CH3CH2O adsorbed on the Cu(111) surface | r2SCAN+rVV10//rev-vdW-DF2 (remark: the same calculation in rev-vdW-DF2 missed its lab check) | formation energy (against CH4(g), H2O(g) and H2(g)): 1.19 eV